First-principles data

According to HSE06, MgBe2Se3 (Cc) has a calculated band gap of 3.54 eV.
At the the study of adsorption in BEEF-vdW (on RPBE's structures) level, a (103) slab of Ge2 Nd1 Ni2 (I4/mmm, tetragonal) (slab: large) shows a spread of the adsorption energy of H over BEEF-vdW's ensemble of 0.07 eV, a spread of the adsorption energy of S over BEEF-vdW's ensemble of 0.15 eV and a spread of the adsorption energy of H less that of S over BEEF-vdW's ensemble of 0.15 eV.
According to r²SCAN, Bi6 O12 Pu1 (R3̄, rhombohedral) has a volume of 16.1 Å³/atom.
According to r²SCAN, Ra3Sc2O6 (I4/mmm) has a calculated band gap of 2.25 eV.
According to r²SCAN, Ni19 Pr5 (R3̄m, rhombohedral) has a density of 8.74 g/cm³, an energy above competing phases of 0 meV/atom and a states at Fermi level of 0.70 per eV per atom.
At the r2SCAN+rVV10 level, Al1 Ge1 Se3 (P3̄1m, trigonal) shows a formation energy of -0.62 eV/atom.
At the r²SCAN level, Hf1 Mg1 Sb1 (I4/mmm, tetragonal) shows a magnetic moment of 0.00 μB/atom.
At the r²SCAN level, a (011̄2) slab of Al2 Fe3 (R3̄m, rhombohedral) shows a work function of 4.41 eV.
According to r2SCAN+rVV10, RaAg (P63/mmc) has a density of 6.40 g/cm³, an energy above competing phases of 12 meV/atom, a cohesive energy of 2.59 eV/atom and a states at Fermi level of 0.48 per eV per atom.
According to r²SCAN, Er6 Ga2 In1 (Immm, orthorhombic) has a density of 8.82 g/cm³, an energy above competing phases of 0 meV/atom and a states at Fermi level of 0.50 per eV per atom.
According to r²SCAN, Au3 Cs3 Na1 (C2/m, monoclinic) has a formation energy of -0.32 eV/atom.
According to PBE0, Al7 Cu1 O48 W12 (P1, triclinic) has a volume of 15.6 Å³/atom.